Simulation summary

compound  symmetry  system  theory  result
Au3Cu5Sn8  P-3m1  neutral copper on the gold site (site 1 of 2), 48-atom cell  DFT (LDA)  average DOS within approximately ±0.4 eV of the Fermi level 0.352 states/eV per atom
La2Zn4SnGe3  C222  substitutional silicon impurity at the germanium site (4-fold site), 1 in 9  DFT-HSE06  average DOS within approximately ±0.4 eV of the Fermi level 0.308 states/eV per atom
Hf4SSe6Te  P3m1  neutral vacancy on the hafnium sublattice (site 2 of 4), 36-atom cell  MS-PBEl  average DOS within approximately ±0.4 eV of the Fermi level 0.237 states/eV per atom
Hf10MoGe5  Amm2  far pair  rev-vdW-DF2  average DOS within approximately ±0.4 eV of the Fermi level 0.697 states/eV per atom
Zr2Co  I4/mcm  substitutional hafnium impurity at the zirconium site, 1 in 16  DFT-PBEsol  average DOS within approximately ±0.4 eV of the Fermi level 1.178 states/eV per atom
BaMg4GeSi2  P4/mmm  neutral vacancy on the barium sublattice, 32-atom cell  HISS  average DOS within approximately ±0.4 eV of the Fermi level 0.196 states/eV per atom
Co4PdSe8  I-4m2  -  r²SCAN+rVV10  average DOS within approximately ±0.4 eV of the Fermi level 0.510 states/eV per atom
ScHf5N5  P-1  S substituting for N (site 1 of 3), 1 in 15  r²SCAN+SOC  average DOS within approximately ±0.4 eV of the Fermi level 0.319 states/eV per atom
Ti2MnFePt2Ga2  P-4m2  substitutional chromium impurity at the manganese site, 1 in 4  DFT-PBEsol  average DOS within approximately ±0.4 eV of the Fermi level 0.456 states/eV per atom; electron spin polarization in an energy window around EF 22.57 %; net spin magnetization integrated over the cell 3.163 Bohr magnetons; maximum spin magnetic moment on a single atom 1.243 Bohr magnetons
Hf5In3  P63/mcm  -  DFT-HSE06  average DOS within approximately ±0.4 eV of the Fermi level 0.615 states/eV per atom
Sn3Si2  Imma  -  MS-B86bl  average DOS within approximately ±0.4 eV of the Fermi level 0.089 states/eV per atom
FeCoAl2  P4/mmm  substitutional zinc impurity at the aluminum site, 1 in 16  DFT-r2SCAN  average DOS within approximately ±0.4 eV of the Fermi level 0.549 states/eV per atom; electron spin polarization in an energy window around EF -21.23 %; net spin magnetization integrated over the cell 3.201 Bohr magnetons; maximum spin magnetic moment on a single atom 1.649 Bohr magnetons
Nb5Si2P  Fmmm  substitutional zinc impurity at the silicon site, 1 in 8  DFT-PBEsol  average DOS within approximately ±0.4 eV of the Fermi level 0.471 states/eV per atom
La2Cu3ZnAl4  P-4m2  -  r²SCAN+rVV10+SOC  average DOS within approximately ±0.4 eV of the Fermi level 0.532 states/eV per atom
Cr23C6  Fm-3m  substitutional silicon impurity at the carbon site, 1 in 6  SCAN  average DOS within approximately ±0.4 eV of the Fermi level 0.823 states/eV per atom
Pt5Se9Te  P1  -  DFT (LDA)  average DOS within approximately ±0.4 eV of the Fermi level 0.302 states/eV per atom
TiWAl6  C2/m  Zr substituting for Ti, 1 in 6  DFT-r2SCAN  average DOS within approximately ±0.4 eV of the Fermi level 0.250 states/eV per atom
CaCu2Al2  I4/mmm  -  vdW-DF2  average DOS within approximately ±0.4 eV of the Fermi level 0.477 states/eV per atom
UNi4Zn  F-43m  neutral vacancy on the nickel sublattice, 24-atom cell  DFT-r2SCAN  average DOS within approximately ±0.4 eV of the Fermi level 1.090 states/eV per atom
Pd2NiAu3Sn6  C2/m  -  WC  average DOS within approximately ±0.4 eV of the Fermi level 0.401 states/eV per atom
Co2PdNi5  R3m  substitutional platinum impurity at the nickel site (site 2 of 5), 5% Pt  DFT-PBEsol  average DOS within approximately ±0.4 eV of the Fermi level 1.325 states/eV per atom; electron spin polarization in an energy window around EF -62.78 %; net spin magnetization integrated over the cell 27.01 Bohr magnetons; maximum spin magnetic moment on a single atom 1.782 Bohr magnetons
TaPdZn2  P4/mmm  neutral zinc on the tantalum site, 32-atom cell  DFT-r2SCAN  average DOS within approximately ±0.4 eV of the Fermi level 0.443 states/eV per atom
Ti2RhCuAl8  P4/mmm  Hg substituting for Al (next to 5 Al, 2 Rh and 2 Ti), 1 in 16  r²SCAN+SOC  average DOS within approximately ±0.4 eV of the Fermi level 0.485 states/eV per atom
TiRuP  P31m  As substituting for P (next to 6 Ru and 3 Ti), 1 in 9  MS0  average DOS within approximately ±0.4 eV of the Fermi level 0.555 states/eV per atom